DFT results

We ran HSE06 on adolfpateraite (KUO2(SO4)(OH)·H2O) and found that its computed electronic band gap is 4.46 eV.

We ran r2SCAN+rVV10 on tetragonal Cu2MoSe4 (space group #121) and found that its computed electronic band gap is 1.00 eV.